Calculated properties

vdW-DF3-opt1 run on La10ZnAgPb6 (space group P-31m) finished: density of states within about 0.4 eV of the Fermi level = 1.072 states/eV per atom